[GGA-PBEsol] Hg2Sb2Te5 (No. 156), ordering with P3m1 symmetry, 43% of pairs unlike: crystallographic density Dx = 8.087 g/cm^3, nearest-neighbor distance averaged over all atoms = 2.994 Å
[GGA-PBE] Sr3VMoO7 (No. 107): crystallographic density Dx = 5.456 g/cm^3, nearest-neighbor distance averaged over all atoms = 2.119 Å, unit cell dimension a = 3.928 Å, c-axis lattice parameter = 20.58 Å, average distance from the V site to its 6 nearest neighbors = 1.968 Å
[r²SCAN] ZrNb2N3 (No. 123): crystallographic density Dx = 7.900 g/cm^3, nearest-neighbor distance averaged over all atoms = 2.211 Å, unit cell dimension a = 3.157 Å, c-axis lattice parameter = 13.45 Å, average distance from the Zr site to its 6 nearest neighbors = 2.239 Å
[PBE+D3(BJ)] WNbS3Se (No. 156): crystallographic density Dx = 6.730 g/cm^3, nearest-neighbor distance averaged over all atoms = 2.456 Å, unit cell dimension a = 3.250 Å, c-axis lattice parameter = 12.19 Å, average distance from the Nb site to its 6 nearest neighbors = 2.506 Å